Calculated properties

formula	space group	method	largest spin moment on one atom [μB]
Gd$_{5}$V$_{2}$O$_{12}$	C2, monoclinic	TASK	6.750
TiVO$_{4}$	P$\bar{1}$, triclinic	EV93	0.950